Simulation summary

Task: estimate the HSE03 result for the (110) facet of Hf₂Zr₂NbN₅ (space group I4mm) (film thickness 9.0 Å).
Answer: theoretical E_g 0.00 eV

Task: estimate the DFT-PBEsol result for a P-for-O substitution (PO) (site 6 of 8) in ordered AlTa₀.₅Nb₀.₅O₄ (space group Cm) (doped with 6.25% phosphorus).
Answer: total spin moment per cell 1 Bohr magnetons and largest on-site spin moment 0.287 Bohr magnetons

Q: What does hybrid DFT (HSE06) give for the (001) facet of Ca₄FeO₅ (space group I4/m) (film thickness 9.4 Å)?
A: The total magnetic moment per atom is 0.40 μB per atom.

Q: What does hybrid DFT (HSE06) give for SrPdIn4 (space group P21/m)?
A: The density of states N(E) averaged over approximately E_F ± 0.4 eV is 0.332 states/eV per atom.

Q: What does DFT (r2SCAN) give for a Sb-for-Pb substitution (SbPb) in HPb₂PF₁₀ (space group P-1) (sublattice concentration 1/4)?
A: The total spin moment per cell is 1 Bohr magnetons.

Task: estimate the r²SCAN+SOC result for Mg₂PdBi (space group P4/mmm).
Answer: density of states N(E) averaged over approximately E_F ± 0.2 eV 0.403 states/eV per atom

Task: estimate the HSE06+D3 result for a sheet of ZrPtSe4 (space group C2/m) (2 layers).
Answer: E_vac − E_VBM 5.73 eV

Task: estimate the DFT-PBEsol result for MgY2GeO6 (space group R-3).
Answer: E_form -2.92 eV/atom

Q: What does DFT (r2SCAN) give for Ba₄PbSeI₂ (space group P2/m)?
A: The lattice constant a is 8.539 angstrom, the lattice constant b is 4.984 angstrom and the lattice constant c is 8.847 angstrom.

Task: estimate the PBEsol+DMFT result for an Al-for-Fe substitution (AlFe) in FeRhPdZn (space group F-43m) (sublattice concentration 1/8).
Answer: maximum long-time d-shell magnetic moment in the paramagnetic phase 2.886 Bohr magnetons and largest instantaneous d-shell magnetic moment 3.009 Bohr magnetons

Q: What does TASK give for RbKMn2F6 (space group I-42m) (remark: not the ground state)?
A: The total magnetic moment per atom is 1.00 μB per atom.

Q: What does mTASK give for HfRh₂Ga (space group I4/mmm)?
A: The density of states N(E) averaged over approximately E_F ± 0.4 eV is 0.236 states/eV per atom.

Q: What does DFT (r2SCAN) give for the (11-20) facet of Y₃AsS₂ (space group P-3m1) (film thickness 3.9 Å)?
A: The theoretical E_g is 0.00 eV.

Q: What does PET-OMat-S (machine-learned potential) give for MgIn₂SeSTe₂ (space group P1)?
A: The B_0 is 25 GPa.

Q: What does hybrid DFT (HSE06) give for the (110) facet of Sr₂MgSn (space group Fm-3m) (film thickness 8.5 Å) (remark: doubtful: it includes the strain energy of another functional's geometry)?
A: The surface formation energy is 0.58 J m⁻².

Q: What does DFT (r2SCAN) give for a Sc-for-Zr substitution (ScZr) in Zr₃Au₃Cu₂ (space group P-62m) (sublattice concentration 1/9)?
A: The energy of substitution is -0.52 eV.